First-principles data

r2SCAN meta-GGA predicts that an O atom (bonded to 3 Ga; 1.74 Å from the defect) at interstitial H (charge -1; as a hydroxyl; nearest metals Ga at 2.4 Å, In at 2.6 Å, In at 2.7 Å, Ga at 2.7 Å and Ga at 2.9 Å) in amorphous InGaZnO4 of low density (5.53 g/cm³) (remark: such values missed their lab check; a learned potential made the glass; metals trap two of the electrons, and in HSE06 such forms are almost never as stable as charge +1; the sign means little, as η is near 1) has a C_Q(¹⁷O) of -4.58 MHz and a η (EFG) of 0.97.